Q: What does LDA on r2SCAN+rVV10 geometries give for a t-ZrO2 (100) slab in vacuum (P42/nmc, 8 cation layers) (both surfaces with 1 × (2 F in place of one O) per 37 Å² cell each, indexed to a 3.6 Å × 3.6 Å × 5.2 Å cell) (remark: not checked against measurements; it may have no barrier to the lower form; rough, as the bare film leaves this phase; only metastable)?
A: The substitution energy per O replaced with 2 F, relative to the clean slab, with HF as reactant and H2O as by-product (negative if exothermic) is -2.383 eV.

Q: What does r2SCAN on r2SCAN+rVV10 geometries give for a free-standing (111) slab of polar orthorhombic (Pca21) HfO2 with 5 cation layers (P ∥ c, 1 H2O(ads) per face, 45 Å² cell) (remark: the same calculation in r2SCAN+rVV10 missed its lab check; includes the effect of the field from its faces' net charge)?
A: The integral adsorption energy per H2O, starting from the uncovered film (negative for exothermic uptake) is -1.631 eV.